{"compound": "ordered Sn0.5Si0.5O2", "space_group": "C2221, No. 20", "method": "PBEsol", "polycrystalline shear modulus in the Voigt-Reuss-Hill approximation [GPa]": 15.80, "polycrystalline Young's modulus (Hill) [GPa]": 30.56}
{"compound": "Ga2Al2As3Bi", "space_group": "Pm, No. 6", "method": "PET-OMat-S (machine-learned potential)", "polycrystalline shear modulus in the Voigt-Reuss-Hill approximation [GPa]": 32.30, "polycrystalline Young's modulus (Hill) [GPa]": 80.49, "Voigt-Reuss-Hill Poisson ratio ν_VRH": 0.246}
{"compound": "ScGaIn2O6", "space_group": "R3", "method": "SevenNet-l3i5 (machine-learned potential)", "polycrystalline shear modulus in the Voigt-Reuss-Hill approximation [GPa]": 65.47, "polycrystalline Young's modulus (Hill) [GPa]": 173.5, "single-crystal elastic constant C11 [GPa]": 278.9, "single-crystal elastic constant C12 [GPa]": 142.7, "single-crystal elastic constant C13 [GPa]": 108.4, "single-crystal elastic constant C33 [GPa]": 226.0}
{"compound": "ordered Cd0.5Hg0.5Te", "space_group": "P-4m2, No. 115", "method": "PBEsol", "remark": "doubtful", "polycrystalline shear modulus in the Voigt-Reuss-Hill approximation [GPa]": 11.02, "polycrystalline Young's modulus (Hill) [GPa]": 30.37, "Voigt-Reuss-Hill Poisson ratio ν_VRH": 0.378, "longitudinal sound speed in the polycrystalline material [km s⁻¹]": 2.863, "transverse sound velocity vt of the polycrystalline aggregate [km s⁻¹]": 1.267, "elastic-constant Debye temperature TD [K]": 130.9}
{"compound": "ordered Ta0.25Nb0.75P", "space_group": "C2, No. 5", "method": "MACE-MPA-0 (machine-learned potential)", "polycrystalline shear modulus in the Voigt-Reuss-Hill approximation [GPa]": 116.0, "polycrystalline Young's modulus (Hill) [GPa]": 293.3, "maximum zone-centre vibrational frequency of the computational cell [cm^-1]": 293.6, "NbP–TaP mixing energy (I41md endmembers as reference) [meV per atom]": 0.887, "Voigt-Reuss-Hill Poisson ratio ν_VRH": 0.265, "longitudinal sound speed in the polycrystalline material [km s⁻¹]": 6.811}
{"compound": "LaPt2GeSi", "space_group": "Pmm2", "method": "PET-OMat-S (machine-learned potential)", "polycrystalline shear modulus in the Voigt-Reuss-Hill approximation [GPa]": 33.63, "polycrystalline Young's modulus (Hill) [GPa]": 92.83}
{"compound": "PdPtSTe", "space_group": "Pmm2, No. 25", "method": "PBEsol", "polycrystalline shear modulus in the Voigt-Reuss-Hill approximation [GPa]": 14.98, "polycrystalline Young's modulus (Hill) [GPa]": 42.76}
{"compound": "Mg2ZnCdCl8", "space_group": "P-1", "method": "MACE-MPA-0+D3(BJ) (machine-learned potential)", "polycrystalline shear modulus in the Voigt-Reuss-Hill approximation [GPa]": 15.73, "polycrystalline Young's modulus (Hill) [GPa]": 39.75, "maximum zone-centre vibrational frequency of the computational cell [cm^-1]": 307.8, "MgCdCl4–MgZnCl4 mixing energy (C2/m endmembers as reference) [meV per atom]": 3.590}